The recoil ejection of CuH from the surface of clean Cu(111) surface after addition of 9.1 H/nm² (kick along the outward normal to the group CuH as a whole with ligands that it shared with its neighbours, which has 9 Cu-Cu, 1 Cu-H and 2 H-Cu bonds to the surface and whose Cu lies 0.93 Å below the highest atom, 0.66 nm² cell at 0 K) was studied in r²SCAN (remark: this method missed its lab check on differences between elements' cohesive energies), where its unrelaxed binding energy of CuH (cost of removal as a neutral unit, all atoms fixed) equals 5.01 eV. A Zn atom (neighbours O at 1.97, 1.97, 1.99 and 2.04 Å; nearest metal Zn at 2.93 Å; 4.66 Å from the defect) at an O vacancy with one H 2.1 Å away (charge 0; as H on metal; the missing O was bonded to 4 Zn; the metals nearest to the vacant site are Zn at 1.9 Å, Zn at 2.0 Å, Zn at 2.1 Å, Zn at 2.4 Å and Zn at 2.7 Å) in a-In-Zn-O (cation ratio In:Zn = 1:5) was studied in HSE06 on r²SCAN geometries (remark: a learned potential made the glass; it may ionize in a larger cell; this form is never the stable one in HSE06), where its s-projected atomic spin population (PAW sphere) equals 0.004 electrons, its spin-up minus spin-down p occupancy of the atom's PAW sphere equals 0.002 electrons and its net spin of d character in the atom's projector augmented-wave sphere equals 0.000 electrons. the short-circuited RuO₂(100)/Pca2_1-Hf₀.₅Zr₀.₅O₂(001)/RuO₂(100) heterostructure with each electrode terminated by its O plane (8 cation planes thick, ordered alloy, rutile RuO2 strained to fit the film, abrupt single-domain model, polarization counted from cubic fluorite, with 1/2 H added for each outermost cation at its top interface, polarized toward the top interface) was studied in r²SCAN+rVV10 (remark: the same calculation in HSE06 missed its lab check; an electrode reconstructed; sensitive to spin), where its electron SBH at the interface on the tail side of the polarization vector equals 3.61 eV, its electron barrier height for polarization directed toward the interface equals 2.24 eV, its p-type Schottky barrier with polarisation pointing away from the interface equals 0.99 eV and its p-type Schottky barrier with polarisation pointing towards the interface equals 2.36 eV. a single Nb adatom on Pt(100) was studied in RPBE (remark: the same calculation in r2SCAN+rVV10 missed its lab check on metal adatoms; the adatom is metastable, as it's lower once it enters or rearranges the surface), where its E_ads (vs. isolated atom, negative = bound) equals -7.678 eV. An H atom (neighbours Zn at 1.58 Å (which has 3 O), Zn at 1.88 Å (2 O); nearest O at 2.79 and 2.97 Å) at an O vacancy holding one H (charge -1; as H on metal; the missing O was bonded to 1 In and 2 Zn; nearest metals Zn at 1.8 Å, In at 2.4 Å, Zn at 2.4 Å, In at 3.4 Å and Zn at 3.7 Å) in a-In-Zn-O (cation ratio In:Zn = 1:1) was studied in HSE06 on r²SCAN geometries (remark: such values missed their lab check, which had only other elements; a learned potential made the glass; it may ionize in a larger cell; metals trap two of the electrons, and in HSE06 such forms are almost never as stable as charge +1), where its ²H quadrupole coupling C_Q (eQV_zz/h) equals 0.057 MHz and its η (EFG) equals 0.55. The reaction Si-CH3 + H2S → Si-SH + CH4 of one molecule with one Si-CH3 bond in OSG (SiCOH) with one methyl group per three Si atoms (modeled as Si₃₀C₁₀O₅₅H₃₀) (at one 1.84 Å bond picked as typical, with the attacked Si bonded to 3 O and 1 C, and the leaving C to 3 H and 1 Si at angles of 107°, 113° and 114° to the bond) was studied in PBE0-D3(BJ) on r²SCAN+rVV10 geometries (remark: the same calculation in r2SCAN+rVV10 missed its lab check on reaction energies; the glass is a bond-switching model), where its ΔE_rxn (vs. free molecule + empty glass, by-product removed to the gas phase, negative = favourable) equals -0.62 eV. K interstitial near the Si(001) interface with Si₄O₅N₂ (0.3 Å into the Si from interface 2, bonded to 1 H + 2 N + 6 O at charge +1, bonded to 1 H + 2 N + 2 O + 2 Si at charge -1) was studied in HSE06 (remark: one site in one model; one charge is only metastable; includes a wider rearrangement of the stack; its depth differs with its charge; this method missed its lab check), where its thermodynamic transition level ε(+1/0) relative to the Si valence band maximum equals 3.19 eV, its trap depth below the Si conduction band, +1/0 transition equals -2.07 eV, its E_t − E_v (+1/0), a-Si₄O₅N₂ equals 5.41 eV, its E_CBM(a-Si₄O₅N₂) − ε(+1/0) equals 0.60 eV, its thermodynamic transition level ε(+1/-1) relative to the Si valence band maximum equals 2.14 eV and its trap depth below the Si conduction band, +1/-1 transition equals -1.02 eV. Within r²SCAN on HSE06 geometries, the magnesium–oxygen complex (Mg_Si–Oᵢ) in β-silicon nitride (charge -1, spin 1/2, about Cs symmetry, nucleus: Si with 4 N at 1.71 to 1.79 Å, 2.5 Å from the atom with the most spin, mean of 2 alike) (remark: the isotropic part lacks core polarization) is found to have an A_iso(²⁹Si) of -1.79 MHz and an A_dip(²⁹Si) (A∥ = A_iso + 2A_dip) of -2.27 MHz.